r2SCAN+rVV10 predicts that monoclinic TaBaNaS4 [P21/c] has a volume of 26 Å3/atom.

DFT-r2SCAN gives orthorhombic Al3Sr2 [Fdd2] a DOS(EF) of 0.65 per eV per atom.

r2SCAN+rVV10 predicts that CsMg2Hg2As3 [P-4m2] has a dNN(Hg–As) of 2.63 Å, a dNN(Mg–As) of 2.70 Å and a dNN(Cs–As) of 3.82 Å.

r2SCAN+U predicts that Ca3Fe2Ge3O12 [Ia-3d] has a heat of formation of -2.4 eV/atom.

r2SCAN+rVV10 gives triclinic C8H7NO4S [P-1] a number of 2p electrons per carbon atom in filled states of 2.7, a mean energy of the filled carbon 2p states measured from the valence band edge of -5.45 eV, a number of 1s electrons per hydrogen atom in filled states of 0.6, a mean energy of the filled hydrogen 1s states measured from the valence band edge of -6.49 eV, a number of 2p electrons per oxygen atom in filled states of 4.5 and a mean energy of the filled oxygen 2p states measured from the valence band edge of -4.48 eV.

r2SCAN+rVV10 gives triclinic C11H12ClN3O [P-1] an electron eff. mass (8° off the (100) normal) of 1.7 m₀ and an electron effective mass in a direction tilted 4 degrees from the c axis of 3.3 m₀.

DFT-r2SCAN predicts that Ti2Rh2In [P4/mbm] has a modulus of elasticity in shear of 54.5 GPa, a tensile modulus of 147 GPa, a Poisson's coefficient ν of 0.35, a theoretical density of 8.50 g/cc, a K of 165 GPa and a Ranganathan–Ostoja-Starzewski anisotropy index of 0.19.

r2SCAN+U shifted to the HSE06 gap predicts that trigonal Mn2SrF6 [P-31m] has a n(E ⊥ c) at 589 nm of 1.47 and a refractive index nc at 589 nm of 1.45.

DFT-r2SCAN predicts that orthorhombic Cs2CuC2O6 [Fdd2] has a heat of formation of -1.6 eV/atom.

r2SCAN+U+rVV10 predicts that monoclinic NiSb2F8·6H2O [P21/c] has a magnitude of ms(Ni) with SOC of 1.74 μ_B and a total spin moment M_spin with spin–orbit coupling (SOC) of 2.00 μB per formula unit.

r2SCAN+rVV10 gives CuBr2 [C2/m] an electron effective mass along b of 0.71 m₀, an electron effective mass along the a axis of 1.2 m₀ and an electron effective mass perpendicular to the ab plane of 30 m₀.

r2SCAN shifted to the HSE06 gap + spin-orbit coupling gives hexagonal Y2TlRbS4 [P-6m2] a calculated absorption onset energy minus bandgap of 1.09 eV, an energy at which direct absorption first reaches 10 per micrometre of 3.78 eV, an α_direct at λ = 589 nm of 0.00 per μm and a maximum theoretical PV efficiency for a 0.5-micrometer-thick absorber (direct absorption only) of 0.5 %.

DFT-r2SCAN predicts that MgGaAl3 [P21/m] has a volume of 18 Å3/atom.

DFT-HSE06 gives triclinic CuY2KBr8 [P-1] a calculated electronic band gap of 3.4 eV.

DFT-r2SCAN gives orthorhombic Ca5Ge2P6 [Pbam] an average volume of calcium atoms by Bader partitioning of 13.8 Å3, an average volume of germanium atoms by Bader partitioning of 17.1 Å3 and an average volume of phosphorus atoms by Bader partitioning of 31.3 Å3.

r2SCAN+U predicts that Ac3NiGa2O9 [P-3m1] has a free-carrier plasma frequency of 1.34 eV, a root-mean-square Fermi velocity of 3.36 ×10⁵ m/s, a product of resistivity and mean free path of 93.7 ×10⁻¹⁶ Ω m², a smallest principal plasma frequency of 0.83 eV, an ωp,max of 1.54 eV and a ρλ product along the best axis of 72.1 ×10⁻¹⁶ Ω m².